Simulation summary

According to r2SCAN+rVV10, PbVO2H (P4/mmm) (at the lattice parameters of BaVO2H) has a DOS within ~0.2 eV of E_F of 0.383 states/eV per atom, a spin polarization near E_F of 95.92 % and a largest local magnetic moment (spin contribution) of 1.819 Bohr magnetons. According to DFT-PBEsol, Sc2AuGa3 (P3m1) has a frequency of the lowest Γ-point optical mode (negative values denote imaginary frequencies) of 96.12 cm-1. According to HSEsol+SOC, V4TiC4 (I4/m) has a DOS within ~0.2 eV of E_F of 0.393 states/eV per atom. At the SOGGA level, RuPdAs (F-43m) shows a V/N of 15 Å³/atom. According to DFT-r2SCAN, Ta5Ni (P2/m) has an a-axis lattice constant of 3.323 Å, a b of 4.561 Å, a cell parameter along the c axis of 6.847 Å, a D_calc of 15.89 g/cc, an average nearest-neighbor distance of 2.724 Å and a Ni–neighbour distance averaged over the 8 closest atoms of 2.758 Å. At the HSE06+BSE level, InGaV2O8 (C2/m) shows a ground-state direct-exciton binding energy of 1.053 eV, a lowest bright exciton energy of 3.795 eV and a refractive index at λ = 589 nm from the Bethe–Salpeter equation of 2.138. At the DFT-HSE06 level, ZrNbTi2Si4 (Pm) shows a calculated band gap of 0.0 eV. At the r2SCAN+D3(BJ) level, HfZr2Se3Te3 (P3m1) (1.5 GPa) (remark: without LO-TO splitting) shows a maximum zone-center phonon frequency (no LO-TO splitting) of 252 cm-1. According to PET-OMAD-S (machine-learned potential), In2Al2As3P (Amm2) has a mean κ_lat (T = 300 K) of 14.55 W/(m K) and a direction-averaged lattice contribution to the thermal conductivity at 300 K with every element isotopically pure of 14.57 W/(m K). According to AK13, NaScBi2O6 (R3) (remark: doubtful) has a mean electronic dielectric constant ε_∞ of 5.578 and a n_avg (long-wavelength limit, mean over directions) of 2.362. At the EAM (force field) level, ZrTiAu8 (P4/m) shows a G_H of 20.15 GPa, a Hill-averaged Young's modulus of 57.62 GPa, an ω_max(Γ) of the simulation cell of 178.5 cm-1, an energy relative to the composition-weighted average of TiAu4 and ZrAu4 in their I4/m forms of -4.835 meV/atom, a Poisson's ratio (Hill) of 0.430 and a polycrystalline longitudinal sound velocity of 3.231 km s⁻¹. According to HSE06+D3(BJ), ZrPt2SSe5 (P3m1) has a V/N of 20 Å³/atom. According to HSEsol, Mo2S2SeTe (Cm) (+2% biaxial strain in the (100) plane, other dimensions held) has a calculated band gap of 0.9 eV. According to DFT (LDA), Ba4SbTe2Cl (I4/mmm) has a calculated band gap of 0.3 eV. At the DFT-PBEsol level, Cd2Zn3O5 (Cm) (uniaxially strained by -2.4% along [100]) shows a V/N of 13 Å³/atom. At the rVV10 level, Ta5VC6 (P-3m1) (remark: doubtful: it includes the strain energy of another functional's geometry) shows a ΔE_f of -0.5 eV atom⁻¹. At the DFT-HSE06 level, CsIrO2 (P-3m1) shows a ΔE_f of -0.7 eV atom⁻¹. At the PET-MAD-S 1.6+D3(BJ) (machine-learned potential) level, epsilon-InSe (P-6m2) (uniaxially strained by -3% along [0001]) shows a V/N of 29 Å³/atom. At the DFT-r2SCAN level, TiTe (Pnma) (remark: without LO-TO splitting) shows a maximum zone-center phonon frequency (no LO-TO splitting) of 250 cm-1. At the DFT-PBEsol level, Sc2NiAs (Amm2) (-1% (001) biaxial strain) shows a V/N of 17 Å³/atom. At the DFT-PBEsol level, BaCaAuSb (F-43m) shows a ΔE_f of -0.9 eV atom⁻¹. According to DFT-r2SCAN, Ba3CaSe4 (P4/mmm) (-4.5% uniaxial strain along [110], other dimensions held) (remark: without LO-TO splitting) has a maximum zone-center phonon frequency (no LO-TO splitting) of 190 cm-1. According to DFT-r2SCAN, Mg2CdZnS4 (I-42m) has a static dielectric constant of 7. At the DFT-PBEsol level, RbAgZnS2 (C2/c) shows a conduction-band effective mass of 0.19 m_e.